Compound	Symmetry	Case	Functional	Remark	Core-level As 3d binding-energy shift (relative to As on Si's site at charge +1) [eV]
α-quartz silica	P3221	arsenic dopant on an oxygen site (As(O)), charge -1, atom: As with 2 Si at 2.18 to 2.19 Å, part of the defect	PBEsol ΔSCF on r²SCAN geometries	such values missed their lab check	-8.45